Simulation summary

Within r2SCAN, As on Ga's site near the interface of Al2O3 on cation-terminated In0.5Ga0.5As(001) (9.3 Å into the In0.5Ga0.5As from interface 2, the lower cation-terminated (001) face of In0.5Ga0.5As against Al2O3, at a site bonded to 4 As) (remark: one site in one model; shallow levels aren't counted) is found to have a stable charge across the gap of In0.5Ga0.5As of 1 e.